Calculated properties

| crystal | case | method | remark | result |
|---|---|---|---|---|
| hydroxylated (001) surface of anatase TiO₂, bearing 4.7 terminal OH groups per square nanometre | reaction OH* + NH3 → NH2* + H2O (surface group's replacement), 1.28 nm² slab cell | r2SCAN+rVV10 | not checked against measurements; a barrierless path may exist; the barrier may be largely the molecule's release from another site | activation energy from the adsorbed state 1.16 eV; energy of the transition state above the separated reactants 0.30 eV; energy barrier of the reverse surface reaction, from adsorbed products 0.15 eV; effective energy barrier including the desorption step (largest climb from any state to any later state) 1.66 eV |
| clean TiO₂-terminated (001) surface of tetragonal SrTiO₃ | etch step Br2(g) → Br (on 1 O) + Br (on 1 Ti) (Br2 breaking its Br-Br bond), lateral cell area of 1.21 nm² | ωB97M-V//r2SCAN+rVV10 | not checked against measurements; a lower path may exist | activation energy from the adsorbed state 0.32 eV; ΔE_TS (relative to the separated reactants) -0.14 eV; backward reaction barrier 0.69 eV |
| bare Co(0001) | reaction CoCp2 → Co(C5H5)* + C5H5* (dissociative adsorption), 0.84 nm² cell | rev-vdW-DF2//r2SCAN+rVV10 | r2SCAN+rVV10 missed its lab check on barriers; a barrierless path may exist; a higher saddle may lie on the way; the saddle covers only part of the step | activation energy from the adsorbed state 0.33 eV; energy of the transition state above the separated reactants -0.59 eV; backward reaction barrier 1.88 eV; overall kinetic barrier (largest cumulative energy climb between any state and a later one) 0.33 eV |
| HfSiO₄ in the amorphous state | reaction Hf-O + HBr → Hf-Br + H-O of one molecule with one Hf-O bond, for one 2.11 Å bond chosen as representative, with 6 O around the Hf under attack and 1 Si plus 2 Hf around the leaving O, at 92° and 135° to the bond | rev-vdW-DF2 on r2SCAN+rVV10 geometries | barely checked against measurements; a learned potential made the glass; probably about 0.2 eV too low, to judge by coupled cluster on molecules; the search is unsure in glasses with a metal; next to no barrier is left with zero-point energy; the attacked bond doesn't fully break | E_TS − E(lowest state of the molecule beside the bond) 0.05 eV |
| otherwise H-terminated Ge(001)-(2×1) | reaction B(C2H5)2* → BH(C2H5)* + C2H4(g) (β-hydride elimination; the group's β H atom goes to the B atom that bore the alkyl) at the two atoms of one dimer (Ge-B(C2H5)2 and Ge-H), 2.56 nm² slab cell | ωB97M-V//r2SCAN+rVV10 | not checked against measurements; a lower path may exist; no saddle was found | energy barrier 1.66 eV |
| amorphous SiO₂ with 4.1 × 10¹⁴ F atoms/cm² | etch step (*O)3SiF + HF(g) + HF(g) → (*O)2SiF2 + *OH + HF(g) (HF breaking the Si-O back bond, with a second HF as the proton's relay), reacting Si: initial d(Si-F) = 1.56 Å, d(Si-O) = 1.61, 1.62, 1.64 Å, 1.64 Å bond broken, 1.45 nm² supercell | RPBE//r2SCAN+rVV10 | r2SCAN+rVV10 missed its lab check on barriers; one patch of a glass that a learned potential made; one site of one small amorphous model; the surface is metastable, as it has a lower form | activation energy from the adsorbed state 0.90 eV; ΔE_TS vs. isolated reactants 0.97 eV; backward activation energy E_a,b (adsorbed products as reference) 2.26 eV; overall E_a (max. rise from any state to a later one, incl. desorption) 0.97 eV |
| clean GaP(110) | etch step *PH2 + *PH → *P + PH3(g) (PH3 forming from PH2 and a neighbouring PH; once the site has reacted with 3 HCl), periodic slab with a lateral area of 1.25 nm² | RPBE//r2SCAN+rVV10 | not checked against measurements; the initial surface may have a lower form | activation energy E_a 1.64 eV |
| pristine RuO₂(110) surface | etch step CH3F(g) → CH3 (on 1 Ru) + F (on 1 Ru) (CH3F breaking its C-F bond), lateral cell area of 1.18 nm² | RPBE//r2SCAN+rVV10 | not checked against measurements; its electronic state is in doubt; r2SCAN+rVV10's magnetism here may be an artefact | activation energy from the adsorbed state 1.42 eV; ΔE_TS (relative to the separated reactants) 1.31 eV; backward reaction barrier 1.32 eV |
| diamond(111) surface, elsewhere covered by H | reaction NH2* → NH* + H* (decomposition of an adsorbed fragment; the group's H moves to a surface C atom that is two bonds from its site) at two neighbouring top atoms (C-NH2 and bare C), periodic cell with a 0.88 nm² cross section | HSE06-D3(BJ)//r2SCAN+rVV10 | r2SCAN+rVV10 missed its lab check on barriers | energy barrier 1.45 eV; ΔE‡_rev 1.40 eV |
| Cl-covered Si₀.₅Ge₀.₅(100) surface (2×1, 1 Cl on each dimer atom) | etch step (*Ge)2GeCl2 → the surface without it + GeCl2(g) (GeCl2 leaving; once the site has reacted with 1 HCl), at the Ge that starts bonded to Cl at 2.17, Cl at 2.18, Ge at 2.45 and Ge at 2.46 Å, whose 2.45 Å bond breaks, whose 2.46 Å bond breaks, 1.22 nm² cell | rev-vdW-DF2//r2SCAN+rVV10 | r2SCAN+rVV10 missed its lab check on barriers; includes the strain of a crowded layer; one random arrangement of the alloy | activation energy E_a 0.96 eV; energy barrier for the reverse reaction, starting from an intermediate 0.53 eV; overall E_a (max. rise from any state to a later one, incl. desorption) 1.24 eV |
| ScF₃(100) slab at its fivefold-coordinated site | ligand transfer F* + GeCl4 → Cl* + GeFCl3, which hands Cl to a top Sc atom (originally bonded to 5 F), lateral cell area of 1.62 nm² | ωB97M-V//r2SCAN+rVV10 | r2SCAN+rVV10 missed its lab check on barriers | activation energy from the adsorbed state 0.56 eV; ΔE_TS (relative to the separated reactants) -0.28 eV; transition-state energy relative to the adsorbed products 0.25 eV; overall activation barrier including product desorption (maximum energy increase from any state to a subsequent one) 0.92 eV |
| Ge(001) surface with a 2×1 surface unit cell and H termination | reaction Si3H8(g) + H* → SiH3* + Si2H6(g) (exchange with a surface group; the two bonds swap partners) at a surface Sn atom next to Ge, 2.56 nm² slab cell | r2SCAN+rVV10 | not checked against measurements | activation energy from the adsorbed state 1.83 eV; energy of the transition state above the separated reactants 1.39 eV; energy barrier of the reverse surface reaction, from adsorbed products 2.09 eV; effective energy barrier including the desorption step (largest climb from any state to any later state) 1.83 eV |
| hydroxylated wurtzite ZnO(10-10), with 3.0 terminal OH, 3.0 bridging OH and 3.0 H2O per nm² | reaction O-H* + AlMe3 → O-AlMe2* + CH4 (first ligand exchange), 1.34 nm² cell | RPBE//r2SCAN+rVV10 | r2SCAN+rVV10 missed its lab check on barriers | activation energy from the adsorbed state 0.37 eV; energy of the transition state above the separated reactants 0.03 eV; energy barrier of the reverse surface reaction, from adsorbed products 2.21 eV |
| SiBCN (amorphous, 8 at% H, model formula Si₂₈B₂₄N₅₄C₈H₁₀) | reaction B-C + CH3OH → B-OCH3 + H-C of one molecule with one B-C bond, one typical scissile bond (1.6 Å), attack at B bearing 2 N and 1 C, leaving-group C attached to 2 B and 2 Si at 92°, 118° and 121° to the scissile bond | rev-vdW-DF2 on r2SCAN+rVV10 geometries | barely checked against measurements; the glass is a bond-switching model; other bonds change too; this glass's gap and easiest reactions may be those of defects; probably about 0.2 eV too low, to judge by coupled cluster on molecules; includes the molecule's move from another atom, where it may react more easily | E_TS − E(lowest state of the molecule beside the bond) 3.36 eV |
| α-AlF₃(011̄2) decorated with a single added AlF₃ unit | ligand transfer F* + Zn(CH3)2 → CH3* + ZnF(CH3), which hands CH3 to the added Al atom (originally bonded to 5 F), lateral cell area of 1.92 nm² | RPBE//r2SCAN+rVV10 | r2SCAN+rVV10 missed its lab check on barriers | activation energy from the adsorbed state 0.55 eV; ΔE_TS (relative to the separated reactants) 0.91 eV; transition-state energy relative to the adsorbed products 1.07 eV |
| hydroxylated α-Al₂O₃(0001) with 15.3 bridging OH/nm² | reaction O-H* + NiCp2 → O-Ni(C5H5)* + CpH (first ligand exchange), 1.37 nm² slab cell | RPBE//r2SCAN+rVV10 | r2SCAN+rVV10 missed its lab check on barriers | activation energy from the adsorbed state 2.11 eV; energy of the transition state above the separated reactants 2.34 eV; reverse reaction barrier measured from an intermediate 0.58 eV; effective energy barrier including the desorption step (largest climb from any state to any later state) 2.34 eV |
| amorphous ZrSiO4 | reaction Si-O + NH3 → Si-NH2 + H-O of one molecule with one Si-O bond, at one 1.67 Å bond picked for a low transition state, with the attacked Si bonded to 4 O, and the leaving O to 1 Si and 2 Zr at angles of 98° and 105° to the bond | rev-vdW-DF2 on r2SCAN+rVV10 geometries | barely checked against measurements; a learned potential made the glass; other bonds change too; probably about 0.2 eV too low, to judge by coupled cluster on molecules; the search is unsure in glasses with a metal; includes the molecule's move from another atom, where it may react more easily; a higher saddle may lie on the way | E_TS − E(lowest state of the molecule beside the bond) 1.28 eV |
| GaAs (110) surface, otherwise clean | reaction C(CH3)3* → H* + CH2C(CH3)2(g) (β-hydride elimination; the group's β H atom goes to the Ga atom that bore the alkyl) at two bonded surface atoms (Ga-C(CH3)3 and bare As), 1.35 nm² slab cell | rev-vdW-DF2//r2SCAN+rVV10 | not checked against measurements; a higher saddle may lie on the way; a lower path may exist; the saddle covers only a later part of the step; the surface rearranged as it relaxed | energy barrier 1.02 eV |
| TiSi₂O₆ in the amorphous state | reaction Ti-O + NH3 → Ti-NH2 + H-O of one molecule with one Ti-O bond, scissile bond 1.82 Å, one site picked for a low-lying TS, Ti reaction center bound to 6 O, departing O bound to 1 Si and 1 Ti at 140° from the scissile bond | r2SCAN on r2SCAN+rVV10 geometries | barely checked against measurements; a learned potential made the glass; other bonds change too; probably about 0.2 eV too low, to judge by coupled cluster on molecules; the search is unsure in glasses with a metal; includes the molecule's move from another atom, where it may react more easily; the attacked bond doesn't fully break | E_TS − E(lowest state of the molecule beside the bond) 1.16 eV |
| stepped (0001) surface of 4H-SiC (bilayer step height), all other surface sites capped by H | reaction SiH2Cl* + H* → SiH2* + HCl(g) (elimination from an adsorbed fragment; the group's Cl leaves with the other site's H, and its Si atom bonds to that site) at an atom of a step's edge and a top atom bonded to it (C-SiH2Cl and Si-H), 2.62 nm² slab cell | ωB97M-V//r2SCAN+rVV10 with a CCSD(T) cluster correction | not checked against measurements; the reference surface relaxed to a lower form | energy barrier 3.22 eV |
| Si₄O₅N₂ in the amorphous state | reaction Si-N + H2 → Si-H + H-N of one molecule with one Si-N bond, at the bond giving the lowest saddle point located | rev-vdW-DF2 on r2SCAN+rVV10 geometries | barely checked against measurements; a learned potential made the glass; probably about 0.2 eV too low, to judge by coupled cluster on molecules | E_TS − E(lowest state of the molecule beside the bond) 0.98 eV |
| hydroxylated monoclinic HfO₂(1̄11) with 2.3×10¹⁴ cm⁻² terminal and 2.3×10¹⁴ cm⁻² bridging OH groups | reaction O-H* + O-Zr(NMe2)3* → (O)2Zr(NMe2)2* + HNMe2 (later ligand exchange; following O-H* + Zr(NMe2)4 → O-Zr(NMe2)3* + HNMe2; the grafted Zr is bonded to two O of the surface), 1.31 nm² slab cell | HSE06-D3(BJ)//r2SCAN+rVV10 | r2SCAN+rVV10 missed its lab check on barriers | energy barrier 1.27 eV |
| Si(100)-(2×1), with one H on each dimer atom | reaction Si-H* + SiH3Me → Si-SiH2Me* + H2 (ligand exchange on a hydrogen-ended surface), 1.18 nm² cell | RPBE//r2SCAN+rVV10 | not checked against measurements; a lower path may exist | activation energy from the adsorbed state 2.64 eV; ΔE_TS (vs. separated reactants) 2.81 eV; overall E_a (max. rise from any state to a later state, incl. desorption) 2.81 eV |
| pristine InAs(110) surface | etch step *InBr2 + Br2(g) → *InBr2-Br + Br (on 1 As), where Br is shared with In (Br2 splitting its Br-Br bond; once the site has reacted with 2 Br2), lateral cell area of 1.57 nm² | rev-vdW-DF2//r2SCAN+rVV10 | not checked against measurements; a higher saddle may lie on the way; a lower path may exist; the saddle covers only a later part of the step; the saddle may be that of another motion | barrier height measured from the initial state of the reaction path 0.11 eV; ΔE_TS (relative to the separated reactants) -1.12 eV |
| bare Ni(111) | etch step CHF3(g) → CHF2 (on 1 Ni) + F (on 3 Ni) (CHF3 breaking its C-F bond), 0.83 nm² cell | RPBE//r2SCAN+rVV10 | not checked against measurements | activation energy from the adsorbed state 1.74 eV; ΔE_TS (relative to the separated reactants) 1.97 eV; backward reaction barrier 1.22 eV; overall barrier height, max(E_j − E_i) for state j after state i 1.97 eV |
| amorphous Ta₂O₅ with 4.7 OH groups per square nanometer | reaction O-H* + O-Ti(OiPr)3* → (O)2Ti(OiPr)2* + iPrOH (later ligand exchange; following O-H* + Ti(OiPr)4 → O-Ti(OiPr)3* + iPrOH; the grafted Ti is bonded to two O and one OH of the surface), 1.27 nm² slab cell | ωB97M-V//r2SCAN+rVV10 | r2SCAN+rVV10 missed its lab check on barriers; one patch of a glass that a learned potential made | forward barrier from the beginning of the reaction path 0.27 eV; energy barrier of the reverse surface reaction, from adsorbed products 0.25 eV |
| bare IrO2(110) | etch step *OH + *OH → *O + H2O(g) (H2O forming from OH and a neighbouring OH; once the site has reacted with 2 HBr), 1.20 nm² cell | r2SCAN+rVV10 | not checked against measurements; the initial surface may have a lower form | reaction barrier 2.77 eV; transition-state energy relative to the adsorbed products 1.28 eV |
| fluorine-terminated bixbyite-type In₂O₃(111) with a F surface density of 3.4 nm⁻² | ligand transfer F* + Al(CH3)3 → CH3* + AlF(CH3)2, which hands CH3 to a top In atom (originally bonded to 3 O and 3 F; already with 2 CH3 in place of as many F; already 2.7 Å from its original site), lateral cell area of 1.78 nm² | RPBE//r2SCAN+rVV10 | r2SCAN+rVV10 missed its lab check on barriers; a higher saddle may lie on the way; the reagent may bind far more strongly at the surface's O | activation energy from the adsorbed state 0.26 eV |
| La₂O₃ in the amorphous state | reaction La-O + H2O → La-OH + H-O of one molecule with one La-O bond, one typical reaction site, bond length 2.34 Å, first shell of the attacked La: 7 O, of the leaving O: 4 La at 96°, 102° and 102° to the bond | r2SCAN+rVV10 | barely checked against measurements; a learned potential made the glass; other bonds change too; probably about 0.2 eV too low, to judge by coupled cluster on molecules; the search is unsure in glasses with a metal; next to no barrier is left with zero-point energy; the attacked bond doesn't fully break | E_TS − E(lowest state of the molecule beside the bond) 0.04 eV |
| hydroxylated β-Ga₂O₃(010) surface (5.8 terminal OH nm⁻², 5.8 bridging OH nm⁻²) | reaction OH* + N2H4 → NHNH2* + H2O (surface group's replacement), 1.37 nm² slab cell | ωB97M-V//r2SCAN+rVV10 | not checked against measurements; the barrier may be largely the molecule's release from another site | activation energy from the adsorbed state 1.23 eV; energy of the transition state above the separated reactants -0.24 eV; energy barrier of the reverse surface reaction, from adsorbed products 0.06 eV |
| GaSb (110) surface, otherwise clean | reaction H2(g) + CH3* → H* + CH4(g) (exchange with a surface group; the molecule's H atom bonds to the surface group's C atom, and the rest of the molecule stays on the surface) at a surface Ga atom, H on an adjacent Sb, 1.58 nm² surface cell | r2SCAN+rVV10 | not checked against measurements | activation energy from the adsorbed state 1.46 eV; energy of the transition state above the separated reactants 1.38 eV; energy barrier of the reverse surface reaction, from adsorbed products 1.66 eV; effective energy barrier including the desorption step (largest climb from any state to any later state) 1.46 eV |
| H/InN(0001̄) | reaction In(CH3)3(g) + H* → In(CH3)2* + CH4(g) (exchange with a surface group; the molecule's C atom bonds to the surface group's H atom, and the rest of the molecule stays on the surface) at a surface N atom, 3/4 ML H, 1.30 nm² supercell | rev-vdW-DF2//r2SCAN+rVV10 | not checked against measurements | activation energy from the adsorbed state 1.29 eV; energy of the transition state above the separated reactants -0.22 eV; energy barrier of the reverse surface reaction, from adsorbed products 0.61 eV |